Computed values

DFT (PBEsol) predicts that an O_C center in orthorhombic Hf2CSi (Imm2) (site fraction 1/8) has a mean density of states in a window of roughly ±0.4 eV centred on EF of 0.604 states/eV per atom. DFT-LDA gives a Ni_Co center in fluorite-type CoSi2 (Fm-3m) (site fraction 1/8) a mean density of states in a window of roughly ±0.4 eV centred on EF of 0.309 states/eV per atom. r2SCAN+rVV10 gives trigonal MoNbSe3Te (P3m1) (with +0.8% equibiaxial strain parallel to (0001) in the ordered crystal's frame) (remark: doubtful) a mean density of states in a window of roughly ±0.4 eV centred on EF of 0.438 states/eV per atom. DFT (PBEsol) gives a Bi_Sb center (next to 8 Cu and 4 Ni) in tetragonal Cu3Ni3Sb2 (P-4m2) (site fraction 1/8) a mean density of states in a window of roughly ±0.4 eV centred on EF of 0.536 states/eV per atom. DFT-LDA gives a neutral Ag vacancy (site 3 of 4) in Ag3As (P63cm) (24-atom cell) a mean density of states in a window of roughly ±0.4 eV centred on EF of 0.241 states/eV per atom. rev-vdW-DF2 predicts that Sn substituting for As in Fe2AsI (P4mm) (25% Sn) has a mean density of states in a window of roughly ±0.4 eV centred on EF of 0.709 states/eV per atom, a degree of spin polarisation around EF of -7.08 %, a M_tot per cell of 18.28 μ_B and a largest local magnetic moment (spin contribution) of 2.275 μ_B. DFT (PBEsol) predicts that an O_C center (next to 2 Hf, 2 Nb and 2 Ta) in orthorhombic Nb2TaHfC4 (Cmmm) (with 25% oxygen) has a mean density of states in a window of roughly ±0.4 eV centred on EF of 0.299 states/eV per atom. r2SCAN+rVV10 gives a neutral Hf interstitial in Hf3Ni2Si3 (Cmcm) (48-atom cell) a mean density of states in a window of roughly ±0.4 eV centred on EF of 0.446 states/eV per atom. GFN1-xTB (tight binding) gives B substituting for C in Si2CGe (P63mc) (1 in 8) a mean density of states in a window of roughly ±0.4 eV centred on EF of 0.105 states/eV per atom. MS2 gives a neutral C_i center in cubic Ge7C (P-43m) (32 atoms per supercell) a mean density of states in a window of roughly ±0.4 eV centred on EF of 0.209 states/eV per atom. WC predicts that hexagonal Zr5Ge3 (P63/mcm) has a mean density of states in a window of roughly ±0.4 eV centred on EF of 0.508 states/eV per atom. DFT (PBE) predicts that a Cr_Mo center in hexagonal MoNbSe4 (P-6m2) (site fraction 1/4) (remark: doubtful) has a mean density of states in a window of roughly ±0.4 eV centred on EF of 0.411 states/eV per atom. BLYP predicts that a neutral V_Ta center (8-fold site) in hexagonal Ta5Si3 (32 atoms per supercell) has a mean density of states in a window of roughly ±0.4 eV centred on EF of 0.666 states/eV per atom. DFT (PBE) gives a Bi_Ge center in A15 Nb3Ge (with 25% bismuth) (remark: doubtful) a mean density of states in a window of roughly ±0.4 eV centred on EF of 0.906 states/eV per atom. r2SCAN meta-GGA gives trigonal VNb2Ta3N6 (P3) a mean density of states in a window of roughly ±0.4 eV centred on EF of 0.140 states/eV per atom. DFT (PBE) gives a Br_Te center (site 1 of 2) in a sheet of WTe2 (with 6.25% bromine) a mean density of states in a window of roughly ±0.4 eV centred on EF of 0.203 states/eV per atom. DFT (PBE) predicts that a neutral Ge_i center in rhombohedral ordered Sn0.25Ge0.75 (R3m) (28 atoms per supercell) (remark: doubtful) has a mean density of states in a window of roughly ±0.4 eV centred on EF of 0.257 states/eV per atom. DFT (PBE) gives TaCuAl10 (P-1) a mean density of states in a window of roughly ±0.4 eV centred on EF of 0.424 states/eV per atom. rVV10 predicts that an Al_Ti center in 1T-TiSe2 (site fraction 1/9) has a mean density of states in a window of roughly ±0.4 eV centred on EF of 0.303 states/eV per atom. DFT (PBE) predicts that a Si_C center (site 2 of 4) in monoclinic Ta2HfC3 (P2/m) (with 16.7% silicon) has a mean density of states in a window of roughly ±0.4 eV centred on EF of 0.302 states/eV per atom. DFT (PBEsol) predicts that tetragonal W2B (I4/mcm) ((001) biaxial strain, ε∥ = -2%) has a mean density of states in a window of roughly ±0.4 eV centred on EF of 0.537 states/eV per atom. WC gives K2Au8Sn3Ge (Fmm2) a mean density of states in a window of roughly ±0.4 eV centred on EF of 0.330 states/eV per atom. DFT-LDA predicts that B substituting for C (next to 4 Ti and 2 W) in WTi5C6 (P-1) (1 in 18) has a mean density of states in a window of roughly ±0.4 eV centred on EF of 0.272 states/eV per atom. r2SCAN meta-GGA gives Sn substituting for Ga (site 1 of 2) in InGa2Bi3 (P3m1) (12.5% Sn) a mean density of states in a window of roughly ±0.4 eV centred on EF of 0.154 states/eV per atom. r2SCAN meta-GGA predicts that a neutral V_Ge center (8-fold site) in monoclinic NiPtGeSi (Pm) (32 atoms per supercell) has a mean density of states in a window of roughly ±0.4 eV centred on EF of 0.291 states/eV per atom. DFT (PBEsol) predicts that a neutral Sn_Ge center in trigonal GeSiCSn (P3m1) (36 atoms per supercell) has a mean density of states in a window of roughly ±0.4 eV centred on EF of 0.118 states/eV per atom. DFT (PBEsol) predicts that a neutral V_Hf center in rhombohedral ordered Hf0.2Ti0.8N (R-3m) (40 atoms per supercell) has a mean density of states in a window of roughly ±0.4 eV centred on EF of 0.366 states/eV per atom. DFT (PBE) gives cubic Sc3HfN4 (Pm-3m) a mean density of states in a window of roughly ±0.4 eV centred on EF of 0.152 states/eV per atom. DFT (PBEsol) predicts that a neutral V_Ti center in orthorhombic NiCo2TiSi5 (Imm2) (36 atoms per supercell) has a mean density of states in a window of roughly ±0.4 eV centred on EF of 0.437 states/eV per atom. r2SCAN meta-GGA predicts that a neutral v_O center (site 2 of 3) in orthorhombic VTi3O8 (Cmmm) (24 atoms per supercell) (remark: doubtful) has a mean density of states in a window of roughly ±0.4 eV centred on EF of 0.271 states/eV per atom. RPBE predicts that Hf substituting for W in TaWN2 (Pmm2) (under +1% of biaxial strain in the (010) plane ({11-20} on the underlying hexagonal axes), 12.5% Hf) has a mean density of states in a window of roughly ±0.4 eV centred on EF of 0.349 states/eV per atom. DFT (PBE) predicts that a neutral Zr_Hf center in hexagonal ordered Hf0.5Zr0.5N (P-6m2) (36 atoms per supercell) has a mean density of states in a window of roughly ±0.4 eV centred on EF of 0.260 states/eV per atom.